Compound	Space group	Case	Functional	Remark	Result
orthorhombic HfTaSi (hafnium tantalum silicide)	Ima2	-	MS2	-	calculated bandgap 0.00 eV
tetragonal Sr2Mn2OSe2F2	I4/mmm	12 GPa	PET-OMat-S (machine-learned potential)	-	cell volume per atom 16.1 Å3/atom
Bi4Se4IBr3	Cm	-	r²SCAN+D4	doubtful: it includes the strain energy of another functional's geometry	enthalpy of formation -0.69 eV per atom
tetragonal Ti2HfZn3 intermetallic	P4/mmm	-	HSE06	doubtful: it includes the strain energy of another functional's geometry	enthalpy of formation -0.17 eV per atom